Calculated properties

rev-vdW-DF2//r2SCAN+rVV10 predicts that the reaction Zr* + 4 F* + 2 HCl(g) → Zr vacancy + ZrF2Cl2(g) + 2 HF(g) at a top Zr atom (originally bonded to 6 F; already out on the surface, 6.4 Å from its lattice site) on m-ZrO2(-111) fluorinated to 18.0 F per nm² (surface: rebuilt, cell area: 1.33 nm²) (remark: r2SCAN+rVV10 missed its lab check on which materials etch; the surface has many rebuilt forms, and lower ones may exist; the surface is metastable, as it has a lower form) has an overall reaction energy per atom removed of 2.47 eV.